HSE06 gives GeMnSe4 (space group #12) a magnetization M of 0.48 μ_B/atom.
HSE12 predicts that TaPt6Pb (space group #38) (under biaxial strain of +1% in the (100) plane) has a density of electronic states g(E) within roughly 0.4 eV on either side of the Fermi level of 0.324 states/eV per atom.